Simulation summary

PBEsol on HSE06 geometries gives yttrium at an interstitial site in elemental silicon (charge 0, spin 3/2, about Td symmetry, nucleus: Si with 4 Si at 2.35 to 2.36 Å, 8.07 Å from the atom with the most spin, mean of 24 alike) (remark: the ground state is unsure; probably depends on the cell's size) a net spin on the atom (in its Voronoi cell) of 0.008 electrons.